r²SCAN run on tetragonal BaMg₄Ge₃ (001) in P4/mmm, outermost layer half a plane of Ba, subsurface Ge finished: tensile surface stress averaged over directions = 1.1 N/m
r²SCAN with HSE06 band edges run on rhombohedral AgBiS₂ (silver bismuth disulfide) in R3̄m, sulfur antisite on the bismuth site (remark: further charges may be stable) finished: unpaired electrons (charge 0) = 1, unpaired electrons (charge -1) = 0.00